Calculations on the Li-Ge pair (Li_Ga–Ge_Ga) in GaN (charge +1, spin 1, about C1 symmetry, nucleus: Ga with 4 N at 1.92 to 1.96 Å, 1.94 Å from the atom with the most spin) with r2SCAN on HSE06 geometries (remark: the isotropic part lacks core polarization; in a test radical the isotropic part was over 25% off the all-electron value) yield an isotropic ⁶⁹Ga hyperfine coupling a of -51.0 MHz and an axial ⁶⁹Ga hyperfine coupling b (A∥ = a + 2b) of 0.61 MHz.

Calculations on Te on P's site next to interstitial H in zinc-blende GaP (space group F-43m) (charge +1, spin 1/2, about Cs symmetry, nucleus: Ga with 4 P at 2.34 to 2.38 Å and 1 H at 2.56 Å, 3.92 Å from the atom with the most spin, mean of 2 alike) with hybrid DFT (HSE06) (remark: this charge is never the stable one; the isotropic part lacks core polarization) yield an isotropic ⁶⁹Ga hyperfine coupling a of 237 MHz and an axial ⁶⁹Ga hyperfine coupling b (A∥ = a + 2b) of 9.04 MHz.

With hybrid DFT (HSE06), we obtain for the vacancy-In pair (Vac_Ga–In_Ga) in monoclinic Ga2O3 (charge -2, spin 1/2, on the Ga site with 4 O at a mean 1.84 Å and the Ga site with 6 O at a mean 2.00 Å, about Cs symmetry, nucleus: Ga with 4 O at 1.83 to 1.87 Å, 3.23 Å from the atom with the most spin, mean of 2 alike) (remark: the isotropic part lacks core polarization) an isotropic ⁶⁹Ga hyperfine coupling a of -3.16 MHz and an axial ⁶⁹Ga hyperfine coupling b (A∥ = a + 2b) of 0.42 MHz.

Calculations on the Sn-N pair (Sn_Ga–N_As) in GaAs (charge 0, spin 1/2, about C3v symmetry, nucleus: Ga with 4 As at 2.45 to 2.46 Å, 6.47 Å from the atom with the most spin, mean of 3 alike) with hybrid DFT (HSE06) (remark: the isotropic part lacks core polarization) yield an isotropic ⁶⁹Ga hyperfine coupling a of 84.6 MHz and an axial ⁶⁹Ga hyperfine coupling b (A∥ = a + 2b) of 4.39 MHz.

Calculations on Ga on Zr's site next to a vacancy of O in monoclinic ZrO2 (space group P21/c) (charge 0, spin 1/2, on the O site with 3 Zr at a mean 2.09 Å, about C1 symmetry, nucleus: Ga with 5 O at 1.91 to 2.10 Å, part of the defect, 4.29 Å from the atom with the most spin) with PBEsol on HSE06 geometries (remark: this charge is never the stable one; the isotropic part lacks core polarization) yield an isotropic ⁶⁹Ga hyperfine coupling a of 644 MHz and an axial ⁶⁹Ga hyperfine coupling b (A∥ = a + 2b) of 12.5 MHz.

With PBEsol on HSE06 geometries, we obtain for Tc at the Ga position in monoclinic InGaZnO4 (space group P2/m, #10) (Ga and Zn ordered in rows, charge 0, spin 2, about Cs symmetry, nucleus: Ga with 5 O at 1.84 to 2.23 Å, 3.41 Å from the atom with the most spin, mean of 2 alike) (remark: the isotropic part lacks core polarization) an isotropic ⁶⁹Ga hyperfine coupling a of 47.4 MHz and an axial ⁶⁹Ga hyperfine coupling b (A∥ = a + 2b) of 1.32 MHz.

With PBEsol on HSE06 geometries, we obtain for Ga on Al's site next to interstitial N in wurtzite AlN (space group P63mc) (charge +1, spin 1, about Cs symmetry, nucleus: Ga with 4 N at 1.89 to 1.96 Å, part of the defect, 1.96 Å from the atom with the most spin) (remark: the isotropic part lacks core polarization) an isotropic ⁶⁹Ga hyperfine coupling a of 62.4 MHz and an axial ⁶⁹Ga hyperfine coupling b (A∥ = a + 2b) of 12.2 MHz.

Calculations on the vacancy-Ga pair (Vac_Mg–Ga_Mg) in MgO (charge +2, spin 3/2, about C2v symmetry, nucleus: Ga with 6 O at 1.97 to 2.10 Å, part of the defect, 3.58 Å from the atom with the most spin) with r2SCAN on HSE06 geometries (remark: the isotropic part lacks core polarization; in a test radical the isotropic part was over 25% off the all-electron value) yield an isotropic ⁶⁹Ga hyperfine coupling a of -4.43 MHz and an axial ⁶⁹Ga hyperfine coupling b (A∥ = a + 2b) of 0.19 MHz.